{"compound": "gas-phase ion-pair formation e⁻ + HfCp(OH)3 → HfCp(OH)2⁺ + OH⁻ + e⁻", "method": "PBE0-D3(BJ)//ωB97X-D3(BJ)", "remark": "not checked against measurements", "thermodynamic energy threshold E_thr at 0 K [eV]": 9.47}